Within hybrid DFT (HSE06), V2Rh (Fd-3m) is found to have a Poisson's ratio (Hill average) of 0.338, a longitudinal speed of sound in a polycrystal of 6.311 km/s, a transverse speed of sound in a polycrystal of 3.124 km/s and an elastic Debye temperature of 444.7 K.
orthorhombic W2RuPt (No. 65) was studied in DFT-PBEsol, where its Poisson's ratio (Hill average) equals 0.282, its longitudinal speed of sound in a polycrystal equals 5.463 km/s, its transverse speed of sound in a polycrystal equals 3.011 km/s and its elastic Debye temperature equals 407.2 K.
Within PET-MAD-S 1.6 (machine-learned potential), cubic Ca2NF (No. 227) is found to have a Poisson's ratio (Hill average) of 0.214, a longitudinal speed of sound in a polycrystal of 6.830 km/s, a transverse speed of sound in a polycrystal of 4.122 km/s and an elastic Debye temperature of 545.4 K.
Within DFT-PBEsol, L12 TiIr3 is found to have a Poisson's ratio (Hill average) of 0.264, a longitudinal speed of sound in a polycrystal of 5.585 km/s, a transverse speed of sound in a polycrystal of 3.163 km/s and an elastic Debye temperature of 433.5 K.
Within DFT-PBEsol, orthorhombic Sr2GaSn (No. 38) is found to have a Poisson's ratio (Hill average) of 0.218, a longitudinal speed of sound in a polycrystal of 3.784 km/s, a transverse speed of sound in a polycrystal of 2.273 km/s and an elastic Debye temperature of 235.9 K.
cubic Cs2SrMgBr6 (No. 225) was studied in AM05+U, where its Poisson's ratio (Hill average) equals 0.286, its longitudinal speed of sound in a polycrystal equals 2.955 km/s, its transverse speed of sound in a polycrystal equals 1.618 km/s and its elastic Debye temperature equals 162.2 K.
Mg2Sc6O (Fm-3m) was studied in hybrid DFT (HSE06), where its Poisson's ratio (Hill average) equals 0.213, its longitudinal speed of sound in a polycrystal equals 6.554 km/s, its transverse speed of sound in a polycrystal equals 3.955 km/s and its elastic Debye temperature equals 472.2 K.
Within DFT (LDA), cubic LiTiRhPb (No. 216) is found to have a Poisson's ratio (Hill average) of 0.338, a longitudinal speed of sound in a polycrystal of 4.587 km/s, a transverse speed of sound in a polycrystal of 2.267 km/s and an elastic Debye temperature of 305.3 K.
Within DFT-PBEsol, cubic AgSF6 (No. 225) is found to have a Poisson's ratio (Hill average) of 0.380.
Within DFT-PBEsol, Pb3Sn2ZnTe6 (C2/m) is found to have a Poisson's ratio (Hill average) of 0.286, a longitudinal speed of sound in a polycrystal of 3.144 km/s, a transverse speed of sound in a polycrystal of 1.720 km/s and an elastic Debye temperature of 182.2 K.
Within DFT-PBEsol, monoclinic Zr4CuPd3Al4 (No. 10) is found to have a Poisson's ratio (Hill average) of 0.282, a longitudinal speed of sound in a polycrystal of 5.818 km/s, a transverse speed of sound in a polycrystal of 3.205 km/s and an elastic Debye temperature of 417.5 K.
Within DFT (r2SCAN), Cr2Rh (Fd-3m) is found to have a Poisson's ratio (Hill average) of 0.304, a longitudinal speed of sound in a polycrystal of 6.835 km/s, a transverse speed of sound in a polycrystal of 3.624 km/s and an elastic Debye temperature of 525.7 K.
HfS2 (Fd-3m) was studied in DFT (r2SCAN), where its Poisson's ratio (Hill average) equals 0.222, its longitudinal speed of sound in a polycrystal equals 4.019 km/s, its transverse speed of sound in a polycrystal equals 2.404 km/s and its elastic Debye temperature equals 278.6 K.
Within PET-OMat-S (machine-learned potential), cubic PtPdCo4 (No. 216) is found to have a Poisson's ratio (Hill average) of 0.315, a longitudinal speed of sound in a polycrystal of 4.728 km/s, a transverse speed of sound in a polycrystal of 2.456 km/s and an elastic Debye temperature of 352.1 K.
Within DFT-PBEsol, orthorhombic HfTaWMo (No. 35) is found to have a Poisson's ratio (Hill average) of 0.356, a longitudinal speed of sound in a polycrystal of 4.400 km/s, a transverse speed of sound in a polycrystal of 2.083 km/s and an elastic Debye temperature of 271.0 K.
orthorhombic ScAgAlSn (No. 47) was studied in DFT-PBEsol, where its Poisson's ratio (Hill average) equals 0.278, its longitudinal speed of sound in a polycrystal equals 4.793 km/s, its transverse speed of sound in a polycrystal equals 2.657 km/s and its elastic Debye temperature equals 330.7 K.
orthorhombic AlCoIrNi (No. 47) was studied in DFT-PBEsol, where its Poisson's ratio (Hill average) equals 0.319, its longitudinal speed of sound in a polycrystal equals 5.355 km/s, its transverse speed of sound in a polycrystal equals 2.759 km/s and its elastic Debye temperature equals 401.9 K.
Within DFT (r2SCAN), cubic Hf3Ga (No. 223) is found to have a Poisson's ratio (Hill average) of 0.255, a longitudinal speed of sound in a polycrystal of 4.083 km/s, a transverse speed of sound in a polycrystal of 2.341 km/s and an elastic Debye temperature of 285.5 K.
Y3InN (Pm-3m) was studied in DFT (r2SCAN), where its Poisson's ratio (Hill average) equals 0.197, its longitudinal speed of sound in a polycrystal equals 5.598 km/s, its transverse speed of sound in a polycrystal equals 3.438 km/s and its elastic Debye temperature equals 401.6 K.
TiCuAl6 (Fm-3m) was studied in hybrid DFT (HSE06), where its Poisson's ratio (Hill average) equals 0.254, its longitudinal speed of sound in a polycrystal equals 7.166 km/s, its transverse speed of sound in a polycrystal equals 4.117 km/s and its elastic Debye temperature equals 548.5 K.
Within DFT (r2SCAN), inverse perovskite La3InO is found to have a Poisson's ratio (Hill average) of 0.260, a longitudinal speed of sound in a polycrystal of 4.230 km/s, a transverse speed of sound in a polycrystal of 2.409 km/s and an elastic Debye temperature of 268.2 K.
cubic Sc6Ga2N (No. 225) was studied in DFT-PBEsol, where its Poisson's ratio (Hill average) equals 0.221, its longitudinal speed of sound in a polycrystal equals 6.190 km/s, its transverse speed of sound in a polycrystal equals 3.706 km/s and its elastic Debye temperature equals 463.6 K.
Within DFT-PBEsol, cubic Nb3Pd (No. 223) is found to have a Poisson's ratio (Hill average) of 0.333, a longitudinal speed of sound in a polycrystal of 5.662 km/s, a transverse speed of sound in a polycrystal of 2.835 km/s and an elastic Debye temperature of 368.8 K.
Within hybrid DFT (HSE06), Hf4CB3 (Pm-3m) is found to have a Poisson's ratio (Hill average) of 0.237, a longitudinal speed of sound in a polycrystal of 5.520 km/s, a transverse speed of sound in a polycrystal of 3.239 km/s and an elastic Debye temperature of 447.5 K.